Formula & System & Theory & Remark & Shortest bond from adsorbate S to surface Al [angstrom] & Shortest donor-H-to-acceptor distance in S-H···O hydrogen bonds from the adsorbate [angstrom] & Largest change in S-H bond length on adsorption [angstrom] & Largest change in S-C bond length on adsorption [angstrom] \\
\hline
EtSH adsorbed on hydroxylated α-Al2O3(1-102), with 4.1 terminal OH and 4.1 bridging OH per nm² & associative (non-dissociative) adsorption at 0.82 nm⁻² & r²SCAN+rVV10 & at best metastable, as a reacted form is lower in r2SCAN+rVV10 & 2.44 & 1.43 & 0.120 & 0.011 \\